α-cristobalite SiO2(101) with 4.9 single silanols per nm², band of the rock of CH3 bonded to Si (the higher in wavenumber of 2 such; 2 modes per cell) at the reacting site after the step O-H* + SiMe2(NMe2)2 → O-SiMe2(NMe2)* + HNMe2, 1.6 nm² cell; r2SCAN+rVV10 (remark: not checked against measurements; the product may have lower forms); infrared intensity (per cell, field normal to the surface): 20 km/mol
a-HfO$_{2}$ slab with 6.7 surface OH per nm², reaction O-H* + Hf(MeCp)2Me(OMe) → O-Hf(MeCp)2(OMe)* + CH4 (Hf(MeCp)2Me(OMe) = methoxo(methyl)bis(methylcyclopentadienyl)hafnium) at a full inhibitor layer of trimethoxy(propyl)silane (bound by Si(nPr)(OMe)3 + H* → SiC5H13O2* + CH4O; 2.5 per nm²), less one molecule per cell,, cell footprint 1.19 nm²; r2SCAN+rVV10 (remark: a spectator ligand has slipped on or left its metal; one patch of a glass that a learned potential made); Bader charge of the reacting O atom at the transition state: -1.30 e; Bader charge of the reacting H atom at the transition state: 0.55 e; Bader charge of the reacting Hf atom at the transition state: 2.43 e; Bader charge of the reacting C atom at the transition state: -0.47 e